Calculations on IrNb2Ta3 in Cmmm, orthorhombic with DFT-r2SCAN yield a shortest Ta–Ir bond length of 2.80 Å and a shortest Ta–Nb bond length of 2.80 Å.
With r2SCAN+rVV10, we obtain for YLa3Tl4S8 in R-3m, rhombohedral a V_zz at the La nucleus of 6.04 ×10²¹ V/m², a La-site field-gradient asymmetry parameter of 0.25, a magnitude of C_Q(La) of 30.1 MHz, a highest La NQR frequency of 6.41 MHz, a V_zz at the Y nucleus of 1.73 ×10²¹ V/m² and an Y-site field-gradient asymmetry parameter of 0.00.
With r2SCAN+rVV10, we obtain for UTl2KBr8 in P2/m, monoclinic a maximum spin moment within an atomic sphere of 1.22 μB.
Calculations on RbAuBrCl2 in C2/m with r2SCAN+rVV10 yield an average volume per atom of 29.8 Å³/atom.
With DFT-r2SCAN, we obtain for Ce3PbNa4S8 in R-3m, rhombohedral a V_zz at the Pb nucleus of 2.78 ×10²¹ V/m² and a Pb-site field-gradient asymmetry parameter of 0.01.
Calculations on RuYKH6 in F-43m, cubic with DFT-r2SCAN yield a shortest Ru–H bond length of 1.71 Å, a shortest K–H bond length of 2.58 Å and a shortest Y–H bond length of 2.58 Å.
Calculations on Mn7Y4Ge6 in Im-3m, cubic with DFT-r2SCAN yield a net spin moment of 0.00 μB/atom.
With DFT-r2SCAN, we obtain for AlTiCu2 in P6_3/mmc, hexagonal a DOS(E_F) of 0.39 per eV per atom.
With r2SCAN+rVV10, we obtain for PtCoSe4 in C2/m, monoclinic a DOS(E_F) of 0.24 per eV per atom.
With DFT-r2SCAN, we obtain for PdRu3Sc4 in P4/mmm, tetragonal a theoretical band gap of 0.00 eV.
Calculations on Ni4FeLa in P-6m2, hexagonal with DFT-r2SCAN yield a V_zz at the La nucleus of 4.46 ×10²¹ V/m², a La-site field-gradient asymmetry parameter of 0.00, a magnitude of C_Q(La) of 22.2 MHz, a highest La NQR frequency of 4.76 MHz, a V_zz at the Fe nucleus of -9.85 ×10²¹ V/m² and a Fe-site field-gradient asymmetry parameter of 0.00.
With DFT-r2SCAN, we obtain for Al2BaGe2O8 in P2_1/c, monoclinic an energy above the hull (EAH) of 0.0 meV per atom, a cohesive energy (E_coh) of 5.74 eV per atom and a volumetric mass density of 3.88 g/cm³.
Calculations on diphosphorus trisulfide in Pmn2_1, orthorhombic with r2SCAN+rVV10 yield a V_zz at the P nucleus of -11.1 ×10²¹ V/m² and a P-site field-gradient asymmetry parameter of 0.05.
With DFT-r2SCAN, we obtain for ZrNi3Zn2 in P-3m1 a zirconium 4d occupation number per atom of 3.5, an E_F-referenced center of mass of the occupied Zr 4d partial DOS of -2.82 eV, a nickel 3d occupation number per atom of 8.9, an E_F-referenced center of mass of the occupied Ni 3d partial DOS of -2.02 eV, a zinc 3d occupation number per atom of 10 and an E_F-referenced center of mass of the occupied Zn 3d partial DOS of -7.30 eV.
Calculations on C12H18O4 in P-1, triclinic with r2SCAN+rVV10 yield a theoretical band gap of 5.20 eV.
With DFT-HSE06, we obtain for ZrAl2Er2Ba5O13 in P6_3/mmc, hexagonal (remark: 4f levels left out) a theoretical band gap of 3.91 eV.
Calculations on Au2RuLa3 in Cmmm, orthorhombic with DFT-r2SCAN yield a ΔH_f of -0.62 eV per atom.
Calculations on TlBa2PaO6 in C2/m with DFT-HSE06 yield a theoretical band gap of 3.92 eV.
Calculations on C11H6F5NO2 in P-1, triclinic with r2SCAN+rVV10 yield a ΔH_f of -0.62 eV per atom.
Calculations on Pd4Mg8Y in I4/mmm, tetragonal with DFT-r2SCAN yield a compression modulus of 74 GPa.
With r2SCAN+rVV10, we obtain for AcCaTlCl6 in P-31c, trigonal an energy above the hull (EAH) of 109 meV per atom, a cohesive energy (E_coh) of 4.23 eV per atom, a volumetric mass density of 3.77 g/cm³ and a ΔH_f (incl. SOC) of -2.401 eV per atom.
Calculations on Rb4SiS4 in P4_2/nmc, tetragonal with r2SCAN+rVV10 shifted to the HSE06 gap yield an E_onset (direct absorption, α = 1/μm) of 4.29 eV, a theoretical E_onset − E_g of 0.44 eV, an E_onset (direct absorption, α = 10/μm) of 4.79 eV, an absorption coefficient at 589 nm from direct transitions of 0.00 per μm and a maximum theoretical PV efficiency for a 0.5-micrometer-thick absorber (direct absorption only) of 0.0 %.
With r2SCAN+rVV10, we obtain for AlTlBr4 in P2/c, monoclinic a mean atoms-in-molecules (AIM) charge on Tl of 0.74 e, a mean atoms-in-molecules (AIM) charge on Al of 2.36 e and a mean atoms-in-molecules (AIM) charge on Br of -0.77 e.
With DFT-r2SCAN, we obtain for MnLa4OSe6 in P6_3mc, hexagonal an elastic stiffness constant C11 of 109 GPa, an elastic stiffness constant C12 of 52.0 GPa, an elastic stiffness constant C13 of 42.4 GPa, an elastic stiffness constant C33 of 116 GPa and an elastic stiffness constant C44 of 26.3 GPa.
Calculations on PuThO4 in R-3m, rhombohedral with r2SCAN+U yield a mean Bader atomic volume of thorium of 16.9 Å³, a mean Bader atomic volume of plutonium of 15.5 Å³ and a mean Bader atomic volume of oxygen of 12.8 Å³.
With DFT-r2SCAN, we obtain for Al5Sr4Ge6 in Cmc2_1, orthorhombic a shortest Al–Ge bond length of 2.51 Å, a NN Ge–Ge separation of 2.59 Å and a shortest Sr–Ge bond length of 3.11 Å.
With r2SCAN+U, we obtain for CoBiF6 in P-1, triclinic an elastic stiffness constant C24 of 15.9 GPa, an elastic stiffness constant C25 of -10.4 GPa, an elastic stiffness constant C26 of -1.8 GPa, an elastic stiffness constant C34 of 0.2 GPa, an elastic stiffness constant C35 of -1.1 GPa and an elastic stiffness constant C36 of -0.1 GPa.
Calculations on Pb2Cu2Cl7 in C2/m with r2SCAN+rVV10 yield an electron effective mass for density of states calculations of 2.6 m₀, an electron effective density of states (Nc) at 300 K of 1e+20 cm⁻³, a gap to the next-higher conduction band in the same spin channel of 2.65 eV, an exchange splitting between the conduction band minima of the two spin channels of 2.61 eV, a m_h* of 4.4 m₀ and a m_dh* of 3.9 m₀.
With DFT-r2SCAN, we obtain for Zr4ZnN3 in P6_3/mmc, hexagonal a ΔH_f of -1.50 eV per atom.
With DFT-r2SCAN, we obtain for Ga2Sr2Ba3 in C2/m, monoclinic a maximum spin moment within an atomic sphere of 0.17 μB.
With DFT-r2SCAN, we obtain for GaZn2CuY4 in R-3m, rhombohedral a PDOS(E_F) of yttrium 4d orbitals per eV per atom of Y of 1.10, a PDOS(E_F) of copper 3d orbitals per eV per atom of Cu of 0.17, a PDOS(E_F) of zinc 3d orbitals per eV per atom of Zn of 0.017, a PDOS(E_F) of gallium 4s orbitals per eV per atom of Ga of 0.026 and a PDOS(E_F) of gallium 4p orbitals per eV per atom of Ga of 0.40.
Calculations on TaCrSe5 in P2_1/m, monoclinic with r2SCAN+rVV10 yield a ρ × λ (worst axis) of 233 ×10⁻¹⁶ Ω m² and a spin polarization P of the electric current of 10 %.